- low-density amorphous InGaZnO4 (4.75 g/cm³), O atom (bonded to 2 In and 2 Zn; 3.93 Å from the defect) at interstitial H (charge +1; as a hydroxyl; nearest metals Zn at 2.5 Å, Ga at 2.6 Å, Zn at 2.6 Å, In at 2.6 Å and In at 2.8 Å): r2SCAN (remark: not checked against measurements; a learned potential made the glass; without the cell's charged background, about 0.2 eV higher per unit of positive charge; with the core hole its sign may differ) initial-state O 1s binding-energy shift (relative to its element's mean in the defect-free film) 0.07 eV, initial-state O 1s binding-energy shift (relative to the same atom without the defect) 0.18 eV